First-principles data

When MoSSe (S-Mo-Se upward) atop MoSSe (Se-Mo-S upward), AbA AbA stacked (under -4% biaxial strain, stacking listed bottom to top, anions in uppercase) is calculated with optB86b-vdW (remark: not checked against measurements; sensitive to the choice of valence shells), the total energy minus that of the AbA BcB stacking sequence is 64.68 meV per unit cell and the distance from the top atomic plane of the lower layer to the bottom atomic plane of the upper layer is 3.633 angstrom.